| Formula | System | Method | Remark | Result |
|---|---|---|---|---|
| m-ZrO2(010) with TiN(001) top and bottom electrodes and 5.5 additional O atoms per nm² | N atom (bonded to 1 N at 1.34 Å and 3 Ti at 2.03 to 2.08 Å; 2.5 Å from the defect's centre; 0.4 Å into the electrode from the electrode's outer plane) at interstitial F (2.4 Å into the electrode from the electrode's outer plane) in a stack | PBEsol ΔSCF on r²SCAN geometries | atoms' shifts narrowly missed their lab check; one small model of the interface; includes a wider rearrangement of the stack; atoms move off their sites | N 1s BE (vs. E_F, calibrated to one measured line) 397.89 eV; N 1s core-level shift relative to the mean binding energy inside the defect-free electrode 0.49 eV; initial-state term of the N 1s XPS chemical shift, measured from the mean peak position within the electrode of the model without the defect 0.28 eV; N 1s final-state shift vs. the mean peak position in the electrode interior in the absence of the defect 0.21 eV |
| amorphous HfO2 layer between (001)-oriented TaN electrodes with an additional 4.8 oxygen atoms per square nanometre | N atom (bonded to 5 Ta at 2.11 to 2.34 Å and 1 Hf at 2.51 Å; 3.0 Å from the defect's centre; 0.4 Å outside the electrode's outer plane) at H on O's site (1.9 Å into the amorphous HfO2 from the electrode's outer plane) in a stack | r²SCAN ΔSCF | atoms' shifts narrowly missed their lab check; one small model of the interface; the stack has a lower, rebuilt form; includes a wider rearrangement of the stack; atoms move off their sites | N 1s BE (vs. E_F, calibrated to one measured line) 397.77 eV; N 1s core-level shift relative to the mean binding energy inside the defect-free electrode -0.26 eV |
| pristine copper (111) substrate | N atom (bonded to 2 C and Zr, and to Cu of the surface; one of 3 alike) of intact adsorbed ZrCp(NMe2)3, coverage 0.67 per nm² | RPBE ΔSCF on r²SCAN+rVV10 geometries | its lab check passed, but had no case like this | N 1s core-level binding energy relative to E_F (calibrated against one experimental peak) 398.47 eV |
| (0001) face of wurtzite-structure ZnO after hydroxylation, carrying 5.6 OH bridges per nm² | N atom (in C4H12GaN2; bonded to 2 C and Ga) of the adsorbed product of the step O-H* + Ga(NMe2)3 → O-Ga(NMe2)2* + HNMe2, coverage 0.92 per nm² | HSE06 ΔSCF on r²SCAN+rVV10 geometries | its lab check passed, but had no case like this; the slab has an unscreened polarization field; the slab's own field lowers the top's lines by roughly 0.2 eV against the substrate's; the product may have lower forms | N 1s binding energy (referenced to the vacuum level of the adsorbate-free surface, calibrated to one measured line) 400.73 eV |
| clean GaN(10-10) | surface N atom (bonded to 3 Ga, and to Al of the adsorbate; 0.1 Å above the adsorbate-free surface's top heavy atom) beside intact adsorbed AlMe2(OiPr), coverage 1.01 per nm² | HSE06 ΔSCF on r²SCAN+rVV10 geometries | its lab check passed, but had no case like this; at best metastable, as a reacted form is lower | N 1s binding energy (referenced to the vacuum level of the adsorbate-free surface, calibrated to one measured line) 401.95 eV; N 1s binding energy shift relative to the substrate peak 0.16 eV |
| a-Ta2O5 (4.7 OH/nm²) | N atom (in C4H14N2OZr; bonded to 2 C and Zr; accepting an H bond from O) of the adsorbed product of the step O-Zr(NMe2)3* + H2O → O-Zr(NMe2)2(OH)* + HNMe2 (earlier: Zr(NMe2)4 binds at O-H and loses NMe2 as HNMe2), coverage 0.79 per nm² | r²SCAN ΔSCF on r²SCAN+rVV10 geometries | its lab check passed, but had no case like this; one small patch, and a learned potential made the glass; the surface is metastable, as it has a lower form; one NMe2 had taken a further hydrogen beforehand, which the equation doesn't show; the product may have lower forms | N 1s binding energy (referenced to the vacuum level of the adsorbate-free surface, calibrated to one measured line) 402.94 eV |
| bare β-Si3N4(10-10) | surface N atom (bonded to 4 Si; 1.9 Å below the adsorbate-free surface's top heavy atom; one of 3 alike) beside intact adsorbed SiMe3(NMe2), coverage 0.76 per nm² | PBEsol ΔSCF on r²SCAN+rVV10 geometries | its lab check passed, but had no case like this; a bond of the surface opens | N 1s binding energy (referenced to the vacuum level of the adsorbate-free surface, calibrated to one measured line) 404.19 eV; N 1s binding energy shift relative to the substrate peak 0.53 eV |
| Ru(0001), with a full layer of H in fcc hollows | N atom (bonded to 2 C and Si) of intact adsorbed SiH3(NEt2), coverage 0.99 per nm² | PBEsol ΔSCF on r²SCAN+rVV10 geometries | its lab check passed, but had no case like this | N 1s core-level binding energy relative to E_F (calibrated against one experimental peak) 398.35 eV |
| pristine iridium (111) substrate | N atom (bonded to 2 C and Al, and to Ir of the surface; one of 2 alike) of intact adsorbed Al(NMe2)3, coverage 0.98 per nm² | r²SCAN ΔSCF on r²SCAN+rVV10 geometries | its lab check passed, but had no case like this | N 1s core-level binding energy relative to E_F (calibrated against one experimental peak) 398.27 eV |
| α-cristobalite SiO2(101) slab with single (Q3) silanols at a coverage of 4.9 nm⁻² | N atom (in C8H24N4O3Ta; bonded to 2 C and Ta; accepting an H bond from O; N-C 1.43 to 1.47 Å, N-Ta 2.17 Å; one of 3 alike) of the adsorbed product of the step O-Ta(NMe2)4* + O3 → O-Ta(NMe2)3(NMeCH2-OOOH)* (earlier: Ta(NMe2)5 binds at O-H and loses NMe2 as HNMe2), coverage 0.61 per nm² | r²SCAN ΔSCF on r²SCAN+rVV10 geometries | its lab check passed, but had no case like this; the product may have lower forms | N 1s binding energy (referenced to the vacuum level of the adsorbate-free surface, calibrated to one measured line) 403.44 eV |
| pristine tungsten (110) substrate | N atom (in H3N2; bonded to 2 H and N, and to W of the surface) of the adsorbed product of the step N2H4 → NHNH2* + H* (N2H4 dissociates at a bond to H), coverage 0.88 per nm² | RPBE ΔSCF on r²SCAN+rVV10 geometries | its lab check passed, but had no case like this; the product may have lower forms | N 1s core-level binding energy relative to E_F (calibrated against one experimental peak) 400.62 eV |
| clean TiN(100) | N atom (in C2H6N; bonded to 2 C, and to Ti of the surface) of the adsorbed product of the step Hf(NMe2)3* → Hf(NMe2)2* + NMe2* (earlier: Hf(NMe2)4 dissociates at its bond to NMe2), coverage 0.86 per nm² | r²SCAN ΔSCF on r²SCAN+rVV10 geometries | its lab check passed, but had no case like this; the program warned about the relaxation's electronic state; the product may have lower forms | N 1s core-level binding energy relative to E_F (calibrated against one experimental peak) 397.82 eV; N 1s binding energy shift relative to the substrate peak 0.60 eV; N 1s initial-state shift vs. the substrate line -0.33 eV; final-state contribution to the N 1s core-level shift relative to the substrate peak 0.93 eV |